Simulation summary

Formula & System & Functional & Dipole moment [D] \\
\hline
gaseous WHF & name: fluorohydridotungsten & ωB97M-V without VV10//ωB97X-D3(BJ) & 2.02 \\